{"compound": "tetragonal (P42/nmc) Hf₀.₅Zr₀.₅O₂ doped with 6.25 at.% Ce (cation basis)", "system": "zero pressure, one Hf₁₅Zr₁₅Ce₂O₆₄ SQS", "method": "HSE06 on r2SCAN+rVV10 geometries", "remark": "not checked against measurements", "highest occupied state relative to that of the ferroelectric Pca2_1 phase (anion alignment) [eV]": -0.19, "conduction-band offset relative to the polar Pca21 phase (anion-aligned) [eV]": 0.09}
{"compound": "HfO₂:Zr (50 cat%) in the monoclinic P21/c phase", "system": "zero pressure, one Hf₁₆Zr₁₆O₆₄ SQS", "method": "HSE06 on r2SCAN+rVV10 geometries", "remark": "not checked against measurements", "highest occupied state relative to that of the ferroelectric Pca2_1 phase (anion alignment) [eV]": 0.02, "conduction-band offset relative to the polar Pca21 phase (anion-aligned) [eV]": -0.31}
{"compound": "antipolar orthorhombic Pbca Hf₀.₅Zr₀.₅O₂ with a strontium cation fraction of 3.12% and a compensating oxygen-vacancy concentration of 1.56% of O sites", "system": "zero pressure, one Zr₁₆Hf₁₅SrO₆₃ SQS", "method": "HSE06 on r2SCAN+rVV10 geometries", "remark": "not checked against measurements", "highest occupied state relative to that of the ferroelectric Pca2_1 phase (anion alignment) [eV]": -0.11, "conduction-band offset relative to the polar Pca21 phase (anion-aligned) [eV]": 0.33}
{"compound": "antipolar orthorhombic (Pbca) HfO2 with La on 6.25% of the cation sites and compensating vacancies on 1.56% of the O sites, with the dopants filling adjacent cation planes in turn, normal to the polar phase's c axis", "system": "stress-free, Hf30La2O63 cell", "method": "HSE06 on r2SCAN+rVV10 geometries", "remark": "not checked against measurements", "highest occupied state relative to that of the ferroelectric Pca2_1 phase (anion alignment) [eV]": -0.06, "conduction-band offset relative to the polar Pca21 phase (anion-aligned) [eV]": 0.07}
{"compound": "Ce:HfO₂ in the antipolar Pbca phase, 37.5 cation% Ce", "system": "zero pressure, one Hf₂₀Ce₁₂O₆₄ SQS", "method": "HSE06 on r2SCAN+rVV10 geometries", "remark": "not checked against measurements; the polar phase is strongly distorted", "highest occupied state relative to that of the ferroelectric Pca2_1 phase (anion alignment) [eV]": -0.04, "conduction-band offset relative to the polar Pca21 phase (anion-aligned) [eV]": -0.04}
{"compound": "antipolar orthorhombic Pbca Hf₀.₅Zr₀.₅O₂ with a lead cation fraction of 9.38% and a compensating oxygen-vacancy concentration of 4.69% of O sites", "system": "zero pressure, one Zr₁₅Hf₁₄Pb₃O₆₁ SQS", "method": "HSE06 on r2SCAN+rVV10 geometries", "remark": "not checked against measurements", "highest occupied state relative to that of the ferroelectric Pca2_1 phase (anion alignment) [eV]": 0.06, "conduction-band offset relative to the polar Pca21 phase (anion-aligned) [eV]": 0.04}
{"compound": "non-polar orthorhombic (Pbcn) Hf0.5Zr0.5O2 with Sn on 6.25% of the cation sites", "system": "stress-free, one quasi-random Hf15Zr15Sn2O64 cell", "method": "HSE06 on r2SCAN+rVV10 geometries", "remark": "not checked against measurements", "highest occupied state relative to that of the ferroelectric Pca2_1 phase (anion alignment) [eV]": -0.40, "conduction-band offset relative to the polar Pca21 phase (anion-aligned) [eV]": 0.11}
{"compound": "P42/nmc HfO₂ containing 12.5 cation% La, 6.25 cation% Ti and compensating vacancies on 3.12% of O sites", "system": "zero pressure, one Hf₂₆La₄Ti₂O₆₂ SQS", "method": "HSE06 on r2SCAN+rVV10 geometries", "remark": "not checked against measurements; the polar phase is strongly distorted; the tetragonal cell is distorted, and is tetragonal only on average", "highest occupied state relative to that of the ferroelectric Pca2_1 phase (anion alignment) [eV]": -0.02, "conduction-band offset relative to the polar Pca21 phase (anion-aligned) [eV]": 0.21}
{"compound": "tetragonal (P42/nmc) Hf0.5Zr0.5O2 with Y on 12.5% of the cation sites, Ti on 6.25% of the cation sites and compensating vacancies on 3.12% of the O sites", "system": "stress-free, one quasi-random Hf13Zr13Y4Ti2O62 cell", "method": "HSE06 on r2SCAN+rVV10 geometries", "remark": "not checked against measurements; the tetragonal cell is distorted, and is tetragonal only on average", "highest occupied state relative to that of the ferroelectric Pca2_1 phase (anion alignment) [eV]": -0.14, "conduction-band offset relative to the polar Pca21 phase (anion-aligned) [eV]": 0.37}
{"compound": "Gd/Nb-codoped Hf₀.₅Zr₀.₅O₂ in the antipolar Pbca phase, 12.5 cation% Gd and 12.5 cation% Nb", "system": "zero pressure, one Hf₁₂Zr₁₂Gd₄Nb₄O₆₄ SQS", "method": "HSE06 on r2SCAN+rVV10 geometries", "remark": "not checked against measurements; 4f levels left out", "highest occupied state relative to that of the ferroelectric Pca2_1 phase (anion alignment) [eV]": -0.01, "conduction-band offset relative to the polar Pca21 phase (anion-aligned) [eV]": -0.17}
{"compound": "antipolar orthorhombic Pbca Hf₀.₅Zr₀.₅O₂ with a samarium cation fraction of 12.5% and a compensating oxygen-vacancy concentration of 3.12% of O sites", "system": "zero pressure, one Hf₁₄Zr₁₄Sm₄O₆₂ SQS", "method": "HSE06 on r2SCAN+rVV10 geometries", "remark": "not checked against measurements; the polar phase is strongly distorted; 4f levels left out", "highest occupied state relative to that of the ferroelectric Pca2_1 phase (anion alignment) [eV]": -0.14, "conduction-band offset relative to the polar Pca21 phase (anion-aligned) [eV]": -0.17}
{"compound": "tetragonal (P42/nmc) ZrO2 with Y on 6.25% of the cation sites, Ga on 6.25% of the cation sites and compensating vacancies on 3.12% of the O sites", "system": "stress-free, one quasi-random Zr28Y2Ga2O62 cell", "method": "HSE06 on r2SCAN+rVV10 geometries", "remark": "not checked against measurements", "highest occupied state relative to that of the ferroelectric Pca2_1 phase (anion alignment) [eV]": -0.12, "conduction-band offset relative to the polar Pca21 phase (anion-aligned) [eV]": 0.28}
{"compound": "In/Nb-codoped ZrO₂ in the antipolar Pbca phase, 12.5 cation% In and 12.5 cation% Nb", "system": "zero pressure, one Zr₂₄In₄Nb₄O₆₄ SQS", "method": "HSE06 on r2SCAN+rVV10 geometries", "remark": "not checked against measurements", "highest occupied state relative to that of the ferroelectric Pca2_1 phase (anion alignment) [eV]": -0.04, "conduction-band offset relative to the polar Pca21 phase (anion-aligned) [eV]": -0.10}
{"compound": "P21/c monoclinic phase of ZrO₂ with Ba dopants at 3.12% of cation sites and charge-neutralizing O vacancies at 1.56% of sites", "system": "zero pressure, one Zr₃₁BaO₆₃ SQS", "method": "HSE06 on r2SCAN+rVV10 geometries", "remark": "not checked against measurements", "highest occupied state relative to that of the ferroelectric Pca2_1 phase (anion alignment) [eV]": 0.01, "conduction-band offset relative to the polar Pca21 phase (anion-aligned) [eV]": -0.03}
{"compound": "orthorhombic Pbca (antipolar) ZrO₂ doped with La at a 6.25% cation-site fraction and O-deficient through 1.56% compensating and 1.56% uncompensated O-site vacancies", "system": "zero pressure, one Zr₃₀La₂O₆₂ SQS", "method": "HSE06 on r2SCAN+rVV10 geometries", "remark": "not checked against measurements", "highest occupied state relative to that of the ferroelectric Pca2_1 phase (anion alignment) [eV]": 0.09, "conduction-band offset relative to the polar Pca21 phase (anion-aligned) [eV]": 0.10}
{"compound": "Al/Si co-doped HfO₂ (6.25/3.12 cat.%, antipolar o-phase, Pbca) with 1.56% of its O sites vacant for charge balance", "system": "zero pressure, one Hf₂₉Al₂SiO₆₃ SQS", "method": "HSE06 on r2SCAN+rVV10 geometries", "remark": "not checked against measurements", "highest occupied state relative to that of the ferroelectric Pca2_1 phase (anion alignment) [eV]": 0.12, "conduction-band offset relative to the polar Pca21 phase (anion-aligned) [eV]": 0.29}